Simulation summary

In experiments on Ho (P63/mmc), the ordered moment is 10 μB (hcp, for Ho, approximate). hcp Ho in P63/mmc was studied in PBE+D3 (remark: 4f moments left out), where its site-resolved spin magnetic moment of Ho equals 0.00 Bohr magnetons.